Simulation summary

## gas-phase dissociative ionization e⁻ + HfCpH2 → HfCpH⁺ + H + 2 e⁻
r2SCAN-D4//ωB97X-D3(BJ) results
remark: not checked against measurements
thermodynamic threshold (T = 0 K): 9.27 eV

## F-loss channel forming Ge(OH)2⁻ in DEA to gaseous GeF(OH)2
ωB97M-V//ωB97X-D3(BJ) results
remark: not checked against measurements
thermodynamic threshold (T = 0 K): 3.00 eV

## gas-phase reaction e + ZnF → F⁺ + Zn + 2e
B2GP-PLYP-D3(BJ)//ωB97X-D3(BJ) results
remark: not checked against measurements
thermodynamic threshold (T = 0 K): 20.29 eV

## gas-phase dissociative ionization e⁻ + Ti(SiMe3)Cl3 → TiCl3⁺ + SiMe3 + 2 e⁻
B2GP-PLYP-D3(BJ)//ωB97X-D3(BJ) results
remark: not checked against measurements
thermodynamic threshold (T = 0 K): 10.85 eV

## the gas-phase ion-pair formation e⁻ + Nb(O)H3 → NbH3⁺ + O⁻ + e⁻
CCSD(T)//ωB97X-D3(BJ) results
remark: not checked against measurements; some of this molecule's thresholds have a large triples correction
thermodynamic threshold (T = 0 K): 14.78 eV

## the gas-phase dissociative electron attachment e⁻ + CoCl(NH2) → Co(NH2)⁻ + Cl
ωB97M-V//ωB97X-D3(BJ) results
remark: not checked against measurements
thermodynamic threshold (T = 0 K): 3.60 eV

## gas-phase dissociative electron attachment e⁻ + TiMeCl → TiMe + Cl⁻
B2GP-PLYP-D3(BJ)//ωB97X-D3(BJ) results
remark: not checked against measurements
thermodynamic threshold (T = 0 K): 1.47 eV

## gas-phase dissociative electron attachment e⁻ + AlCl2(OSiMe3) → AlCl2 + OSiMe3⁻
B2GP-PLYP-D3(BJ)//ωB97X-D3(BJ) results
remark: not checked against measurements
thermodynamic threshold (T = 0 K): 2.82 eV

## formation of the SBr2⁺/O⁻ ion pair in electron collisions with free SOBr2 molecules
B2GP-PLYP-D3(BJ)//ωB97X-D3(BJ) results
remark: not checked against measurements
thermodynamic threshold (T = 0 K): 11.87 eV

## the gas-phase dissociative electron attachment e⁻ + Cu(PF3) → Cu + PF3⁻
r2SCAN-D4//ωB97X-D3(BJ) results
remark: not checked against measurements
thermodynamic threshold (T = 0 K): 0.85 eV

## electron-induced heterolytic dissociation GeCl2(CO) → GeCl2⁻ + CO⁺ in the gas phase
ωB97M-V//ωB97X-D3(BJ) results
remark: not checked against measurements
thermodynamic threshold (T = 0 K): 12.91 eV

## F-loss channel forming SiHF2⁻ in DEA to gaseous SiHF3
r2SCAN-D4//ωB97X-D3(BJ) results
remark: not checked against measurements
thermodynamic threshold (T = 0 K): 5.31 eV

## gas-phase EI fragmentation SnCl3(O2CH) + e⁻ → [SnCl2(O2CH)]⁺ + Cl + 2e⁻
B2GP-PLYP-D3(BJ)//ωB97X-D3(BJ) results
remark: not checked against measurements
thermodynamic threshold (T = 0 K): 11.38 eV

## Cl-loss channel forming AlI⁻ in DEA to gaseous AlClI
ωB97M-V//ωB97X-D3(BJ) results
remark: not checked against measurements
thermodynamic threshold (T = 0 K): 2.60 eV

## gas-phase ion-pair formation e⁻ + C2F5CH=CH2 → CH2CHCF2⁺ + CF3⁻ + e⁻, parent molecule: 3,3,4,4,4-pentafluoro-1-butene
PBE0-D3(BJ)//ωB97X-D3(BJ) results
remark: not checked against measurements
thermodynamic threshold (T = 0 K): 9.53 eV

## dissociative electron ionisation of an isolated SiF2ClI molecule giving neutral SiFClI, F⁺ and 2 outgoing electrons
r2SCAN-D4//ωB97X-D3(BJ) results
remark: not checked against measurements
thermodynamic threshold (T = 0 K): 23.95 eV

## electron-induced cleavage of a free Si(SH)4 molecule into neutral Si(SH)3, the SH⁺ fragment ion and 2 outgoing electrons
PBE0-D3(BJ)//ωB97X-D3(BJ) results
remark: not checked against measurements
thermodynamic threshold (T = 0 K): 13.95 eV

## gas-phase dissociative ionization e⁻ + Ru(acac) → Ru⁺ + acac + 2 e⁻, acac: acetylacetonato
CCSD(T)//ωB97X-D3(BJ) results
remark: not checked against measurements; a large triples correction; a ground state's spin is unsure; an atom's spin-orbit lowering may be too small
thermodynamic threshold (T = 0 K): 10.53 eV

## dissociative attachment process e + CH3CF3 → F⁻ + CH3CF2 in the gas phase, parent molecule: 1,1,1-trifluoroethane
ωB97M-V//ωB97X-D3(BJ) results
remark: not checked against measurements
thermodynamic threshold (T = 0 K): 2.14 eV

## dissociative electron ionisation of an isolated RhClBr molecule giving neutral RhCl, Br⁺ and 2 outgoing electrons
r2SCAN-D4//ωB97X-D3(BJ) results
remark: not checked against measurements
thermodynamic threshold (T = 0 K): 14.80 eV

## electron-induced heterolytic dissociation BCl2(NH3) → BCl2⁻ + NH3⁺ in the gas phase
ωB97M-V//ωB97X-D3(BJ) results
remark: not checked against measurements
thermodynamic threshold (T = 0 K): 9.76 eV

## gas-phase dissociative ionization e⁻ + RhCp(C2Me2)(CO) → RhCp(C2Me2)⁺ + CO + 2 e⁻, C2Me2: 2-butyne
ωB97M-V//ωB97X-D3(BJ) results
remark: not checked against measurements
thermodynamic threshold (T = 0 K): 8.06 eV

## dissociative electron ionisation of an isolated SiF3(O2CH) molecule giving neutral SiF2(O2CH), F⁺ and 2 outgoing electrons
CCSD(T)//ωB97X-D3(BJ) results
remark: not checked against measurements
thermodynamic threshold (T = 0 K): 24.18 eV

## gas-phase ion-pair formation e⁻ + Co(tBu-dad) → Co⁺ + tBu-dad⁻ + e⁻, tBu-dad: 1,4-di-tert-butyl-1,4-diazabutadiene
B2GP-PLYP-D3(BJ)//ωB97X-D3(BJ) results
remark: not checked against measurements; a ground state's spin is unsure
thermodynamic threshold (T = 0 K): 9.40 eV

## dissociative attachment process e + COBr2 → O⁻ + CBr2 in the gas phase
PBE0-D3(BJ)//ωB97X-D3(BJ) results
remark: not checked against measurements
thermodynamic threshold (T = 0 K): 5.96 eV

## the gas-phase dissociative ionization e⁻ + CH2FCH2 → CH2F⁺ + CH2 + 2 e⁻, parent molecule: 2-fluoroethyl radical
r2SCAN-D4//ωB97X-D3(BJ) results
remark: not checked against measurements
thermodynamic threshold (T = 0 K): 13.32 eV

## electron-induced cleavage of a free (SiCl3)2O molecule into neutral SiCl3O, the SiCl3⁺ fragment ion and 2 outgoing electrons, parent molecule: hexachlorodisiloxane
r2SCAN-D4//ωB97X-D3(BJ) results
remark: not checked against measurements
thermodynamic threshold (T = 0 K): 13.53 eV

## gas-phase ion-pair formation e⁻ + Rh(allyl)(CO) → Rh(CO)⁻ + allyl⁺ + e⁻
CCSD(T)//ωB97X-D3(BJ) results
remark: not checked against measurements
thermodynamic threshold (T = 0 K): 9.69 eV

## gas-phase ion-pair formation e⁻ + Cu(NEt2) → Cu⁻ + NEt2⁺ (rearranged) + e⁻
B2GP-PLYP-D3(BJ)//ωB97X-D3(BJ) results
remark: not checked against measurements
thermodynamic threshold (T = 0 K): 6.03 eV

## gas-phase electron-impact dissociative ionization H2NCH2CH2NH2 + e⁻ → NH2CH2CH2⁺ (rearranged) + NH2 + 2e⁻, parent molecule: ethylenediamine
B2GP-PLYP-D3(BJ)//ωB97X-D3(BJ) results
remark: this method's mean absolute error is over its lab check's limit
thermodynamic threshold (T = 0 K): 8.76 eV

## dissociative electron ionisation of an isolated HOI molecule giving neutral IO, H⁺ and 2 outgoing electrons
ωB97M-V//ωB97X-D3(BJ) results
remark: not checked against measurements
thermodynamic threshold (T = 0 K): 17.61 eV

## gas-phase dissociative ionization e⁻ + GeF4(SMe2) → GeF4⁺ + Me2S + 2 e⁻
ωB97M-V//ωB97X-D3(BJ) results
remark: not checked against measurements
thermodynamic threshold (T = 0 K): 15.16 eV